Task: estimate the DFT-r2SCAN result for Ba2Ga6IrRh [C2/m, monoclinic].
Answer: bare Drude plasma energy 1.91 eV, unscreened plasma energy (minimum over polarisation directions) 1.82 eV, ħω of the lowest plasmon 12.32 eV, solar-weighted absorptance of an optically thick sample 48 %, luminous transmittance T_lum for a 10 nm thin film 19 % and width of the hyperbolic frequency range 0.00 eV

Q: What does DFT-r2SCAN give for AlPtTa6 [Pm-3, cubic]?
A: The bare Drude plasma energy is 3.46 eV, the ħω of the lowest plasmon is 21.11 eV, the plasmonic quality factor −ε1/ε2 at 633 nm is 0.11, the solar-weighted absorptance of an optically thick sample is 37 %, the luminous transmittance T_lum for a 10 nm thin film is 14 % and the ⟨ε2^inter⟩ (800–2500 nm) is 45.

Q: What does DFT-r2SCAN give for Cu2Ge2La [P4/nmm, tetragonal]?
A: The bare Drude plasma energy is 4.54 eV, the unscreened plasma energy (minimum over polarisation directions) is 3.83 eV, the ħω of the lowest plasmon is 14.58 eV, the solar-weighted absorptance of an optically thick sample is 42 %, the luminous transmittance T_lum for a 10 nm thin film is 27 % and the width of the hyperbolic frequency range is 0.00 eV.

Q: What does DFT-r2SCAN give for CaPd2Al4 [P42/mnm]?
A: The bare Drude plasma energy is 4.67 eV, the unscreened plasma energy (minimum over polarisation directions) is 4.59 eV, the ħω of the lowest plasmon is 14.61 eV, the plasmonic quality factor −ε1/ε2 at 633 nm is 0.57, the solar-weighted absorptance of an optically thick sample is 31 % and the luminous transmittance T_lum for a 10 nm thin film is 24 %.

Q: What does DFT-r2SCAN give for Cr2Co3Zn [P4/mmm]?
A: The bare Drude plasma energy is 3.47 eV, the unscreened plasma energy (minimum over polarisation directions) is 2.30 eV, the ħω of the lowest plasmon is 14.66 eV, the solar-weighted absorptance of an optically thick sample is 40 %, the luminous transmittance T_lum for a 10 nm thin film is 12 % and the width of the hyperbolic frequency range is 0.00 eV.

Q: What does DFT-r2SCAN give for Cu4ScSe4 [I-42m, tetragonal]?
A: The bare Drude plasma energy is 2.39 eV, the ħω of the lowest plasmon is 15.34 eV, the solar-weighted absorptance of an optically thick sample is 73 %, the luminous transmittance T_lum for a 10 nm thin film is 78 %, the width of the hyperbolic frequency range is 0.00 eV and the ⟨ε2^inter⟩ (800–2500 nm) is 2.8.

Q: What does DFT-r2SCAN give for Au2RhY3Zn3 [P-62m, hexagonal]?
A: The bare Drude plasma energy is 3.97 eV, the unscreened plasma energy (minimum over polarisation directions) is 3.41 eV, the ħω of the lowest plasmon is 13.32 eV, the plasmonic quality factor −ε1/ε2 at 633 nm is 0.60, the solar-weighted absorptance of an optically thick sample is 37 % and the luminous transmittance T_lum for a 10 nm thin film is 35 %.

Q: What does DFT-r2SCAN give for Au4In [P2_1/c, monoclinic]?
A: The bare Drude plasma energy is 5.85 eV, the unscreened plasma energy (minimum over polarisation directions) is 5.09 eV, the plasmonic quality factor −ε1/ε2 at 633 nm is 0.86, the solar-weighted absorptance of an optically thick sample is 28 %, the luminous transmittance T_lum for a 10 nm thin film is 28 % and the width of the hyperbolic frequency range is 0.00 eV.

Task: estimate the DFT-r2SCAN result for CdCl2EuH2O2 [P3m1, trigonal].
Answer: bare Drude plasma energy 0.88 eV, unscreened plasma energy (minimum over polarisation directions) 0.25 eV, ħω of the lowest plasmon 0.80 eV, energy width of the transparent range above the plasmon 0.00 eV, solar-weighted absorptance of an optically thick sample 90 % and luminous transmittance T_lum for a 10 nm thin film 85 %

Task: estimate the DFT-r2SCAN result for Al2CaIr2 [P4/mbm, tetragonal].
Answer: bare Drude plasma energy 4.81 eV, unscreened plasma energy (minimum over polarisation directions) 4.06 eV, ħω of the lowest plasmon 17.41 eV, plasmonic quality factor −ε1/ε2 at 633 nm 0.07, solar-weighted absorptance of an optically thick sample 43 % and luminous transmittance T_lum for a 10 nm thin film 28 %

Task: estimate the DFT-r2SCAN result for Ca2Ge4IrPd3 [P-4m2, tetragonal].
Answer: bare Drude plasma energy 4.66 eV, unscreened plasma energy (minimum over polarisation directions) 2.07 eV, ħω of the lowest plasmon 14.10 eV, plasmonic quality factor −ε1/ε2 at 633 nm 0.42, solar-weighted absorptance of an optically thick sample 37 % and luminous transmittance T_lum for a 10 nm thin film 33 %

Task: estimate the DFT-r2SCAN result for Ca2InN [Cmcm, orthorhombic].
Answer: bare Drude plasma energy 2.81 eV, unscreened plasma energy (minimum over polarisation directions) 0.53 eV, ħω of the lowest plasmon 11.10 eV, solar-weighted absorptance of an optically thick sample 52 %, luminous transmittance T_lum for a 10 nm thin film 41 % and width of the hyperbolic frequency range 1.15 eV

Task: estimate the DFT-r2SCAN result for Ir4Ta3V [P2/m, monoclinic].
Answer: bare Drude plasma energy 6.04 eV, unscreened plasma energy (minimum over polarisation directions) 4.57 eV, ħω of the lowest plasmon 14.39 eV, solar-weighted absorptance of an optically thick sample 39 %, luminous transmittance T_lum for a 10 nm thin film 17 % and width of the hyperbolic frequency range 0.00 eV

Q: What does DFT-r2SCAN give for CuTaZn [I4mm, tetragonal]?
A: The bare Drude plasma energy is 6.03 eV, the unscreened plasma energy (minimum over polarisation directions) is 4.72 eV, the ħω of the lowest plasmon is 17.98 eV, the plasmonic quality factor −ε1/ε2 at 633 nm is 0.16, the solar-weighted absorptance of an optically thick sample is 40 % and the luminous transmittance T_lum for a 10 nm thin film is 37 %.

Q: What does DFT-r2SCAN give for La2PRh6 [Fm-3m, cubic]?
A: The bare Drude plasma energy is 4.28 eV, the ħω of the lowest plasmon is 11.71 eV, the plasmonic quality factor −ε1/ε2 at 633 nm is 0.00, the solar-weighted absorptance of an optically thick sample is 46 %, the luminous transmittance T_lum for a 10 nm thin film is 32 % and the ⟨ε2^inter⟩ (800–2500 nm) is 25.

Q: What does DFT-r2SCAN give for Au2In6Pt [Immm, orthorhombic]?
A: The bare Drude plasma energy is 7.35 eV, the unscreened plasma energy (minimum over polarisation directions) is 7.18 eV, the ħω of the lowest plasmon is 10.85 eV, the plasmonic quality factor −ε1/ε2 at 633 nm is 0.34, the solar-weighted absorptance of an optically thick sample is 26 % and the luminous transmittance T_lum for a 10 nm thin film is 22 %.

Q: What does DFT-r2SCAN give for AlHfPt5 [P4/mmm, tetragonal]?
A: The bare Drude plasma energy is 4.40 eV, the unscreened plasma energy (minimum over polarisation directions) is 3.16 eV, the ħω of the lowest plasmon is 21.78 eV, the solar-weighted absorptance of an optically thick sample is 44 %, the luminous transmittance T_lum for a 10 nm thin film is 11 % and the width of the hyperbolic frequency range is 0.00 eV.

Task: estimate the DFT-r2SCAN result for ThCr2Si2-type KNi2Se2.
Answer: bare Drude plasma energy 2.50 eV, unscreened plasma energy (minimum over polarisation directions) 1.81 eV, ħω of the lowest plasmon 2.85 eV, energy width of the transparent range above the plasmon 0.71 eV, solar-weighted absorptance of an optically thick sample 68 % and luminous transmittance T_lum for a 10 nm thin film 54 %

Q: What does DFT-r2SCAN give for CoFeIrNi [Pmmm, orthorhombic]?
A: The bare Drude plasma energy is 6.23 eV, the unscreened plasma energy (minimum over polarisation directions) is 6.10 eV, the ħω of the lowest plasmon is 21.51 eV, the plasmonic quality factor −ε1/ε2 at 633 nm is 0.26, the solar-weighted absorptance of an optically thick sample is 32 % and the luminous transmittance T_lum for a 10 nm thin film is 15 %.

Task: estimate the DFT-r2SCAN result for TcZr2 [Cmcm, orthorhombic].
Answer: bare Drude plasma energy 4.72 eV, unscreened plasma energy (minimum over polarisation directions) 3.72 eV, ħω of the lowest plasmon 10.94 eV, solar-weighted absorptance of an optically thick sample 42 %, luminous transmittance T_lum for a 10 nm thin film 18 % and width of the hyperbolic frequency range 0.00 eV

Q: What does DFT-r2SCAN give for GaIrPdSnSr [P4/nmm, tetragonal]?
A: The bare Drude plasma energy is 4.22 eV, the unscreened plasma energy (minimum over polarisation directions) is 3.50 eV, the ħω of the lowest plasmon is 12.71 eV, the plasmonic quality factor −ε1/ε2 at 633 nm is 0.36, the solar-weighted absorptance of an optically thick sample is 37 % and the luminous transmittance T_lum for a 10 nm thin film is 33 %.

Task: estimate the DFT-r2SCAN result for Al2ScZr2 [P4/mbm, tetragonal].
Answer: bare Drude plasma energy 3.48 eV, unscreened plasma energy (minimum over polarisation directions) 2.33 eV, ħω of the lowest plasmon 15.50 eV, solar-weighted absorptance of an optically thick sample 48 %, luminous transmittance T_lum for a 10 nm thin film 37 % and width of the hyperbolic frequency range 0.00 eV

Q: What does DFT-r2SCAN give for GePt4Sn3Sr2 [P-4m2, tetragonal]?
A: The bare Drude plasma energy is 4.68 eV, the unscreened plasma energy (minimum over polarisation directions) is 2.58 eV, the ħω of the lowest plasmon is 12.19 eV, the plasmonic quality factor −ε1/ε2 at 633 nm is 0.81, the solar-weighted absorptance of an optically thick sample is 34 % and the luminous transmittance T_lum for a 10 nm thin film is 39 %.

Task: estimate the DFT-r2SCAN result for SrLaZn4 [Pmmm].
Answer: bare Drude plasma energy 4.25 eV, unscreened plasma energy (minimum over polarisation directions) 3.91 eV, ħω of the lowest plasmon 11.40 eV, plasmonic quality factor −ε1/ε2 at 633 nm 1.0, solar-weighted absorptance of an optically thick sample 31 % and luminous transmittance T_lum for a 10 nm thin film 41 %